Computed values

Formula & Symmetry & System & Theory & Remark & Fermi contact term for ⁶⁹Ga [MHz] & Ga-69 dipolar hyperfine constant A$_{dip}$ (A∥ = A$_{iso}$ + 2A_dip) [MHz] \\
\hline
β-Ga$_2$O$_3$ & C2/m & Mo at the Ga position, charge +2, spin 1/2, on the Ga site with 6 O at a mean 2.00 Å, about Cs symmetry, nucleus: Ga with 4 O at 1.82 to 1.91 Å, 3.52 Å from the atom with the most spin, mean of 2 alike & HSE06 & the isotropic part lacks core polarization & 9.01 & 0.78 \\